Simulation summary

According to r²SCAN, CeHfO4 [No. 4] (remark: without LO-TO splitting) has a highest-frequency Γ mode without LO–TO splitting of 683 cm-1.

According to r²SCAN, Sr2O(CO3) [No. 38] (remark: without LO-TO splitting) has a highest-frequency Γ mode without LO–TO splitting of 1466 cm-1.

According to HSE, orthorhombic calcium titanium trioxide (remark: without LO-TO splitting) has a highest-frequency Γ mode without LO–TO splitting of 834 cm-1.

According to r²SCAN, Ba2PtTiO6 [Fm-3m] (remark: without LO-TO splitting) has a highest-frequency Γ mode without LO–TO splitting of 745 cm-1.

At the r²SCAN+rVV10 level, Ag2GaBSe4 [No. 82] (remark: without LO-TO splitting) shows a highest-frequency Γ mode without LO–TO splitting of 545 cm-1.

At the r²SCAN level, PaO(IO4) [P21] (remark: without LO-TO splitting) shows a highest-frequency Γ mode without LO–TO splitting of 766 cm-1.

According to HSE, BaPb2F6 [No. 71] (remark: without LO-TO splitting) has a highest-frequency Γ mode without LO–TO splitting of 311 cm-1.

At the r²SCAN level, NaMgVO4 [Cmcm] (remark: without LO-TO splitting) shows a highest-frequency Γ mode without LO–TO splitting of 943 cm-1.

According to r²SCAN+rVV10, Na5PS4Cl2 [No. 38] (remark: without LO-TO splitting) has a highest-frequency Γ mode without LO–TO splitting of 545 cm-1.

According to HSE, Ta2O3F4 [No. 83] (remark: without LO-TO splitting) has a highest-frequency Γ mode without LO–TO splitting of 935 cm-1.

According to r²SCAN, ZnPd(CN)4 [No. 132] (remark: without LO-TO splitting) has a highest-frequency Γ mode without LO–TO splitting of 2287 cm-1.

At the r²SCAN level, BaNd2ZnO5 [No. 140] (remark: without LO-TO splitting) shows a highest-frequency Γ mode without LO–TO splitting of 649 cm-1.